First-principles data

HSE06 run on 4H-SiC [P63mc], W on Si's site, 4H polytype, quasi-cubic (k) Si site, charge +2 (remark: from a small supercell, whose images affect the defect strongly) finished: W-C bond length (3 nearest C atoms) = 1.95 angstrom, W–C bond-stretching force constant (3 nearest C neighbours) = 20.1 eV/Å², distance between W and its 4th closest C neighbour = 1.96 angstrom, spring constant along the line from tungsten to the 4th closest carbon atom = 19.0 eV/Å²
transition-state theory on HSE06-D3(BJ)//r2SCAN+rVV10 run on SiO₂ (amorphous, dried, strained exposed Si, 1.4 free OH/nm²), MoOCl4 adsorbed, 1.45 nm² periodic slab, gas held at 10 Pa (remark: not checked against measurements; one patch of a glass that a learned potential made; the slab has a lower form) finished: log10 θ_mol,eq (fractional, non-reactive) at 250 °C = -5.4
r2SCAN-D4/SMD//B3LYP-D4 run on aqueous oxidation of the Ge-Si bond of GeH2(SiH3)-SiH3 (a cluster model of SiGe) by peracetic acid with HF, +3 explicit H2O, [preassociated etchant] = 1 M, one-step oxidation (remark: this method missed its lab check; ωB97M-V's barriers for Ge and SiGe are far above those from measured etch rates) finished: Gibbs energy of activation at 25 °C taken as the largest increase from the reactants or any preceding minimum = 71.1 kJ/mol, log10(k_Eyring/s⁻¹) per bond at 25 °C with 1 mol/L pre-associated etchant = 0.3
r2SCAN+rVV10 run on C [P6₃/mmc], graphite-like structure, [2-1-10] tensile loading, zero lateral and shear stresses finished: transverse strain along [0001] at 1% tensile strain = 0.2 %, transverse strain along [0001] at 2.5% tensile strain = 0.4 %, transverse strain along [0001] at 5% tensile strain = 0.2 %, transverse strain along [0001] at 7.5% tensile strain = -0.1 %, transverse strain along [0001] at 10% tensile strain = 0.6 %, transverse strain along [0001] at 12.5% tensile strain = 1.0 %
r2SCAN run on amorphous Ga-Zn-O with Ga:Zn = 5:1, Ga atom (with a share of the trapped electrons; neighbours O at 1.85, 1.97 and 2.01 Å; nearest metal Ga at 2.58 Å; 1.45 Å from the defect) at an O vacancy (charge 0; the missing O was bonded to 3 Ga; nearest metals Ga at 1.4 Å, Ga at 1.5 Å, Ga at 2.1 Å, Ga at 3.2 Å and Ga at 3.3 Å) (remark: not checked against measurements; a learned potential made the glass; with the core hole its sign may differ) finished: initial-state contribution to the Ga 1s binding energy shift from the average over Ga atoms in the defect-free film = 0.27 eV, initial-state Ga 1s core-level binding energy shift relative to the same atom in the defect-free structure = 0.29 eV
RPBE on r2SCAN+rVV10 geometries run on free-standing monolayer 1H-MoS₂ with three empty S columns encircling one ring and one adsorbed Mo atom (remark: not checked against measurements; leaving the opening costs more) finished: through-plane migration barrier across the sheet from the landing site = 2.07 eV
r2SCAN on HSE06 geometries run on hexagonal GaN, substitutional Co impurity at the Ga site, charge -1, spin 3/2, about C3v symmetry, nucleus: N with 4 Ga at 1.93 to 1.96 Å, 4.92 Å from the atom with the most spin, mean of 6 alike (remark: in a test radical the isotropic part was over 25% off the all-electron value) finished: isotropic ¹⁴N hfcc = 0.75 MHz, dipolar hyperfine coupling T of ¹⁴N (A∥ = A_iso + 2T) = 0.12 MHz
HSE06 on r2SCAN+rVV10 geometries run on monoclinic (P21/c) Hf₀.₅Zr₀.₅O₂ with Al on 3.12% and Ga on 3.12% of cation sites and compensating vacancies on 1.56% of O sites, 0 GPa, Hf₁₅Zr₁₅AlGaO₆₃ quasirandom supercell, single configuration (remark: not checked against measurements) finished: computed bandgap (counting any defect levels) = 5.32 eV
rev-vdW-DF2 run on C(CH₂CH₃)CH₂CH₂CH₂CH ring adsorbed on Al/Co-terminated CoAl(110) finished: change in zero-point energy upon adsorption = -0.04 eV, total net Bader charge summed over the adsorbate atoms = -0.60 e, ΔΦ (after minus before adsorption) at one adsorbate per 0.91 nm² = -1.00 eV, harmonic ν_max of the adsorbate = 3010 cm-1
scalar-relativistic LDA run on isolated Ge⁰–W⁰ atom pair, most stable electronic state found within the spin-unrestricted approach (remark: unlike r2SCAN's) finished: net number of unpaired electrons at 2 Å = 2, net number of unpaired electrons at 2.2 Å = 2
r2SCAN-D4//PBE0-D3(BJ) run on gas-phase reaction GeMe3(NHiPr) → GeMe3(NH2) + propene (remark: not checked against measurements) finished: 298 K reaction enthalpy = 65.8 kJ/mol
r2SCAN run on rock-salt TaC [Fm-3m] (remark: not checked against measurements) finished: percentage Ta s character of the projected density of states at the Fermi level = 1 %, Ta d-orbital share of the PDOS at EF = 73 %, percentage C s character of the projected density of states at the Fermi level = 2 %, C-p fraction of the projected DOS at the Fermi energy = 24 %